Calculated properties

ωB97M-V//ωB97X-D3(BJ) gives the appearance of F⁺ from gaseous SF4Br under electron impact (co-products: SF3Br + 2 e⁻) (remark: not checked against measurements; a species has a lower, rearranged form; the neutral has a lower form) a thermochemical threshold energy at 0 K of 18.87 eV. B2GP-PLYP-D3(BJ)//ωB97X-D3(BJ) gives the electron-induced dipolar dissociation of gaseous TiO(OH) into O⁻ and Ti(OH)⁺ (remark: not checked against measurements) a thermochemical threshold energy at 0 K of 12.11 eV. B2GP-PLYP-D3(BJ)//ωB97X-D3(BJ) predicts that the gas-phase dissociative ionization e⁻ + SnH2(NMe2) → SnH2 + NMe2⁺ + 2 e⁻ (remark: not checked against measurements; a ground state's spin is unsure; the ion is taken intact, though it has a lower isomer) has a thermochemical threshold energy at 0 K of 10.45 eV. r2SCAN-D4//ωB97X-D3(BJ) predicts that the electron-induced dipolar dissociation of gaseous GeCl3Br into Cl⁻ and GeCl2Br⁺ (remark: not checked against measurements) has a thermochemical threshold energy at 0 K of 8.52 eV. B2GP-PLYP-D3(BJ)//ωB97X-D3(BJ) gives the gas-phase dissociative ionization e⁻ + MoCl5(NMe3) → MoCl4(NMe3) + Cl⁺ + 2 e⁻ (remark: not checked against measurements) a thermochemical threshold energy at 0 K of 14.64 eV. r2SCAN-D4//ωB97X-D3(BJ) predicts that the gas-phase dissociative ionization e⁻ + AlMe(OMe) → AlMe + OCH3⁺ (rearranged) + 2 e⁻ (remark: not checked against measurements) has a thermochemical threshold energy at 0 K of 10.92 eV. r2SCAN-D4//ωB97X-D3(BJ) gives the gas-phase dissociative ionization e⁻ + ZnH(OMe) → ZnH⁺ + OCH3 + 2 e⁻ (remark: not checked against measurements) a thermochemical threshold energy at 0 K of 11.59 eV. B2GP-PLYP-D3(BJ)//ωB97X-D3(BJ) gives the gas-phase ion-pair formation e⁻ + CCl2Br2 → CClBr2⁺ + Cl⁻ + e⁻ (remark: not checked against measurements) a thermochemical threshold energy at 0 K of 7.14 eV. ωB97M-V//ωB97X-D3(BJ) gives the gas-phase ion-pair formation e⁻ + InMe2(OCH2CF3) → InMe2⁺ + OCH2CF3⁻ + e⁻ (remark: not checked against measurements) a thermochemical threshold energy at 0 K of 7.08 eV. CCSD(T)//ωB97X-D3(BJ) gives the gas-phase ion-pair formation e⁻ + CF3COMe → CF3C(O)CH2⁺ (rearranged) + H⁻ + e⁻ (parent molecule: 1,1,1-trifluoroacetone) (remark: not checked against measurements) a thermochemical threshold energy at 0 K of 13.02 eV. PBE0-D3(BJ)//ωB97X-D3(BJ) gives the gas-phase dissociative electron attachment e⁻ + Ru(allyl)Br(CO)2 → Ru(allyl)(CO)2 + Br⁻ (remark: not checked against measurements) a thermochemical threshold energy at 0 K of -0.66 eV. PBE0-D3(BJ)//ωB97X-D3(BJ) gives the gas-phase dissociative ionization e⁻ + AlMe2(NHMe) → AlMe(NHMe) + CH3⁺ + 2 e⁻ (remark: not checked against measurements) a thermochemical threshold energy at 0 K of 13.41 eV. B2GP-PLYP-D3(BJ)//ωB97X-D3(BJ) gives the gas-phase dissociative electron attachment e⁻ + GeF4(NHMe2) → GeF3(NHMe2) + F⁻ (remark: not checked against measurements) a thermochemical threshold energy at 0 K of 1.98 eV. CCSD(T)//ωB97X-D3(BJ) predicts that gas-phase negative ion formation via e⁻ + PtOF → PtO⁻ + F (remark: not checked against measurements; a ground state's spin is unsure) has a thermochemical threshold energy at 0 K of 1.57 eV. B2GP-PLYP-D3(BJ)//ωB97X-D3(BJ) gives the gas-phase ion-pair formation e⁻ + RhCp(CO)(NMe3) → RhCp(CO)⁻ + NMe3⁺ + e⁻ (remark: not checked against measurements) a thermochemical threshold energy at 0 K of 7.66 eV. PBE0-D3(BJ)//ωB97X-D3(BJ) gives the dissociation of an isolated GeHF3 molecule into GeF3 and H⁻ upon capture of a free electron (remark: not checked against measurements) a thermochemical threshold energy at 0 K of 2.89 eV.